Computed values

formula & symmetry & method & theoretical smallest direct gap [eV] \\
\hline
MgHfO$_3$ & R32, no. 155 & mBJ & 5.715 \\